Simulation summary

In2Ga2PSb3 (space group Cm), neutral P-on-Sb antisite (site 6 of 6), 48-atom cell by HSE06 => computed E_LUMO − E_HOMO 0.000 eV
Hg2Cd2Se3Te (space group P3m1, No. 156) by vdW-DF2 => computed E_LUMO − E_HOMO 0.000 eV
HgNiF6 (space group R-3, No. 148), neutral V(Ni) center, supercell size: 32 atoms by HSE06 => computed E_LUMO − E_HOMO 0.000 eV, total magnetization of the cell 2 Bohr magnetons, largest local magnetic moment (spin contribution) 0.225 Bohr magnetons
TiFe4Si3 (space group P4/mmm, No. 123), neutral Si(Ti) center, supercell size: 32 atoms by r2SCAN+rVV10 => computed E_LUMO − E_HOMO 0.143 eV
CdHgZn3Te5 (space group R3m), Br substituting for Te (site 1 of 5), 1 in 20 by rev-vdW-DF2 => computed E_LUMO − E_HOMO 0.000 eV
AlIn7As8 (space group I-4m2, No. 119), Cd(In) center (site 2 of 2), sublattice concentration 1/14 by PBEsol => computed E_LUMO − E_HOMO 0.000 eV
Al3GaP3As (space group Pm, No. 6), neutral V(As) center, supercell size: 32 atoms by HSEsol => computed E_LUMO − E_HOMO 0.000 eV
Sn7SiGe8 (space group P1), neutral Si-on-Ge antisite (site 1 of 8), 32-atom cell by HSE06 => computed E_LUMO − E_HOMO 0.106 eV
Cd5HgSe6 (space group Cm), As substituting for Se (site 4 of 6), 1 in 18 by HSE06 => computed E_LUMO − E_HOMO 0.397 eV, total magnetization of the cell 1 Bohr magnetons, largest local magnetic moment (spin contribution) 0.387 Bohr magnetons
ZnHg5S6 (space group P3m1, No. 156) by optB88-vdW => computed E_LUMO − E_HOMO 0.000 eV
CdCu2GeSSe3 (space group P1, No. 1), Hg(Cd) center, sublattice concentration 1/5 by optB86b-vdW => computed E_LUMO − E_HOMO 0.034 eV
Ga3In5Se7S (space group P1, No. 1), Si(Ga) center (site 2 of 3), sublattice concentration 1/6 by rVV10 => computed E_LUMO − E_HOMO 0.000 eV
SnPbS2 (space group P-1, No. 2), Sb(Sn) center, sublattice concentration 1/8 by mBEEF => computed E_LUMO − E_HOMO 0.000 eV
Ga6InP2As5 (space group Cm, No. 8), neutral As(Ga) center (site 1 of 6), supercell size: 28 atoms by PBEsol => computed E_LUMO − E_HOMO 0.000 eV
Al3InB2P6 (space group P1, No. 1), neutral V(Al) center (site 2 of 3), supercell size: 24 atoms by r²SCAN => computed E_LUMO − E_HOMO 0.000 eV
InAgP2Se6 (space group P-31c, No. 163), Mg(Ag) center, sublattice concentration 1/4 by optB88-vdW => computed E_LUMO − E_HOMO 0.000 eV
Sn2Zn2Cu4SeS7 (space group P1, No. 1), dopants close together by PBEsol+D3(BJ) => computed E_LUMO − E_HOMO 0.247 eV
ScRb3Br6 (space group R-3, No. 148), Se(Br) center, sublattice concentration 1/18 by HSE06 => computed E_LUMO − E_HOMO 1.934 eV, total magnetization of the cell 1 Bohr magnetons, largest local magnetic moment (spin contribution) 0.506 Bohr magnetons
AlIn2PAs2 (space group P3m1, No. 156), neutral In(As) center (site 2 of 4), supercell size: 48 atoms by LDA => computed E_LUMO − E_HOMO 0.000 eV
SnCdAg2SSe3 (space group Cm, No. 8) by HLE17 => computed E_LUMO − E_HOMO 0.635 eV
In5P2AsSb2 (space group Cm), Se substituting for P, 1 in 6 by HSE06 => computed E_LUMO − E_HOMO 0.000 eV
Ag2O3 (silver(III) oxide) (space group Fdd2, No. 43), Pd(Ag) center, sublattice concentration 1/12 by PBEsol => computed E_LUMO − E_HOMO 0.000 eV
Ge7Si3 (space group I-4m2), neutral Si vacancy (site 1 of 2), 50-atom cell by PBEsol => computed E_LUMO − E_HOMO 0.000 eV
CuSiO3 (copper metasilicate) (space group Pmma, No. 51) by HSE06 (remark: not the ground state) => computed E_LUMO − E_HOMO 3.809 eV, largest local magnetic moment (spin contribution) 0.777 Bohr magnetons
TaTe3 (space group P21/m, No. 11), neutral Ta(i) center, supercell size: 32 atoms by r2SCAN+D3(BJ)-ATM => computed E_LUMO − E_HOMO 0.000 eV
CoMgF4 (space group Cmmm, No. 65), in-plane biaxial strain of +1%, (001)-oriented, i.e. {001} in the tetragonal setting by HISS => computed E_LUMO − E_HOMO 6.606 eV, largest local magnetic moment (spin contribution) 2.669 Bohr magnetons
Bi2FeF8 (space group C2/m, No. 12), neutral V(F) center (2-fold site), supercell size: 33 atoms by HSE06 => computed E_LUMO − E_HOMO 1.295 eV, total magnetization of the cell 11 Bohr magnetons, largest local magnetic moment (spin contribution) 3.561 Bohr magnetons
stannite CZTSe, P(Sn) center, sublattice concentration 1/4 by HSE06 => computed E_LUMO − E_HOMO 0.000 eV
VRbOBr4 (space group C2, No. 5), neutral Br(i) center, supercell size: 28 atoms by HSE06+D3(BJ) => computed E_LUMO − E_HOMO 1.473 eV, total magnetization of the cell 1 Bohr magnetons
Ga5AlAs2Sb4 (space group Pmm2) by optB86b-vdW => computed E_LUMO − E_HOMO 0.116 eV
Ag2CdZn3Ga2S8 (space group P1), Cu substituting for Zn (site 3 of 3), 1 in 6 by DD-RSH-CAM => computed E_LUMO − E_HOMO 3.227 eV, total magnetization of the cell 1 Bohr magnetons, largest local magnetic moment (spin contribution) 0.851 Bohr magnetons
GeSe2 (germanium diselenide) (space group Fdd2, No. 43), W(Ge) center (site 1 of 2), sublattice concentration 1/12 by HSE06 => computed E_LUMO − E_HOMO 1.141 eV